Calculated properties

Formula & Space group & Case & Theory & Remark & Ionization potential [eV] \\
\hline
rhombohedral Th$_{2}$S$_{2}$SeH$_{2}$ & R$\bar{3}$m, #166 & atomically thin sheet, number of layers: 1 & optB86b-vdW & - & 7.30 \\
monoclinic SiGe$_{2}$N$_{4}$ & P2$_{1}$/m, #11 & (010) surface plane, 6.0 Å thick film & optB86b-vdW & - & 6.32 \\
monoclinic In$_{2}$AlP$_{3}$ & Cm, #8 & (010) surface plane, 18.3 Å thick film & HSE06 & - & 5.77 \\
CaZrP2 & R3m & (11-20) surface, 7.6 Å film & r2SCAN+SOC & - & 3.94 \\
cubic MgS$_{2}$ & Pa$\bar{3}$, #205 & (001) surface plane, 12.1 Å thick film & HSE06 & - & 6.20 \\
Mg2ZnTe3 & Cc & (010) surface, 6.7 Å film & HSEsol & - & 6.22 \\
triclinic CsVSSe$_{2}$ & P$\bar{1}$, #2 & (010) surface plane, 13.1 Å thick film & r2SCAN+rVV10 & - & 3.42 \\
orthorhombic K$_{2}$CuNbSe$_{4}$ & Fddd, #70 & (010) surface plane, 13.4 Å thick film & r²SCAN & - & 4.73 \\
ScBiO3 & Pnma & (100) surface, 8.8 Å film & N12-SX & - & 6.00 \\
cubic KNa$_{2}$Sb & Fm$\bar{3}$m, #225 & (110) surface plane, 5.4 Å thick film & vdW-DF-cx & - & 2.06 \\
rhombohedral Cs$_{5}$CuSb$_{2}$ & R$\bar{3}$m, #166 & (11$\bar{2}$0) surface plane, 9.5 Å thick film & PBEsol & - & 2.19 \\
cubic Sr$_{2}$RuH$_{6}$ & Fm$\bar{3}$m, #225 & (110) surface plane, 5.3 Å thick film & HISS & - & 5.07 \\
tetragonal ordered In$_{0.8}$Al$_{0.2}$P$_{0.6}$Sb$_{0.4}$ & I$\bar{4}$m2, #119 & (100) surface plane, 8.6 Å thick film & PBEsol & - & 4.73 \\
rhombohedral CdAlSbSe & R3m, #160 & (11$\bar{2}$0) surface plane, 19.5 Å thick film & HSE06 & - & 5.49 \\
ordered BiSbS$_{1.5}$Se$_{1.5}$ & - & P at the Sb position (6-fold site) in a sheet, substitution level 1/12 & LDA & doubtful & 5.55 \\
double perovskite calcium magnesium tungstate & - & (010) surface plane, 11.1 Å thick film & GAM & - & 5.51 \\
Pb3O4 & Pbam & (100) surface, 13.6 Å film & HSE06 & - & 6.60 \\
monoclinic CsCdInP$_{2}$ & C2/m, #12 & (100) surface plane, 20.5 Å thick film & sX-LDA & - & 3.97 \\
rhombohedral Tl$_{2}$MnSnCl$_{6}$ & R$\bar{3}$, #148 & (11$\bar{2}$0) surface plane, 3.7 Å thick film & HSE12 & not the ground state & 6.51 \\
orthorhombic BeZnS$_{2}$ & Pmn2$_{1}$, #31 & (100) surface plane, 10.8 Å thick film & TASK & - & 6.60 \\
VTaO4 & P21/c & (010) surface, 4.7 Å film & HSE06 & - & 7.03 \\
trigonal PbGeTeO$_{6}$ & P312, #149 & (11$\bar{2}$0) surface plane, 10.2 Å thick film & PBEsol & - & 7.20 \\
monoclinic RbNaZnS$_{2}$ & C2/c, #15 & (100) surface plane, 10.1 Å thick film & r²SCAN & - & 4.97 \\
tetragonal GeSc$_{2}$Te$_{4}$ & I$\bar{4}$m2, #119 & (100) surface plane, 5.9 Å thick film & LDA & - & 5.29 \\
rhombohedral CaGe$_{2}$As$_{2}$ & R$\bar{3}$m, #166 & atomically thin sheet, number of layers: 1 & rVV10 & - & 4.49 \\
hexagonal KLiS & P6$_{3}$/mmc, #194 & (11$\bar{2}$0) surface plane, 4.2 Å thick film & r2SCAN+D3(BJ)-ATM & - & 3.74 \\
monoclinic VInF$_{3}$ & C2/m, #12 & (010) surface plane, 8.0 Å thick film & HSE06 & - & 3.81 \\
monoclinic K$_{2}$HSBr & P2$_{1}$/m, #11 & (010) surface plane, 7.2 Å thick film & r2SCAN+D4 & - & 4.95 \\
BaAs2Te2Se6 & P-1 & (110) surface, 4.3 Å film & HSE06 & - & 5.05 \\
monoclinic YSc$_{4}$AlN$_{6}$ & C2/m, #12 & (100) surface plane, 14.2 Å thick film & HSE06 & - & 3.54 \\
monoclinic K$_{4}$ThO$_{4}$ & C2/m, #12 & (010) surface plane, 3.7 Å thick film & r²SCAN & - & 2.52 \\
InAlAsSb & Pmn21 & (110) surface, 7.5 Å film & HSE06 & - & 5.37 \\